1. diamond cubic Si, C-Sb pair (C_i–Sb_Si), charge +2, spin 1/2, about Cs symmetry, nucleus: Sb with 4 Si at 2.57 to 2.68 Å, part of the defect, 3.86 Å from the atom with the most spin: DD-PBE0 on HSE06 geometries (remark: the isotropic part lacks core polarization) isotropic ¹²¹Sb hyperfine coupling a -16.4 MHz, axial ¹²¹Sb hyperfine coupling b (A∥ = a + 2b) 0.68 MHz
2. gaseous TeBr3, name: tellurium tribromide: ωB97M-V//ωB97X-D3(BJ) (remark: not checked against measurements) vertical ionization energy 8.81 eV, adiabatic ionization energy 7.56 eV, vertical electron affinity 3.05 eV, adiabatic electron affinity 3.84 eV, anion vertical detachment energy 4.06 eV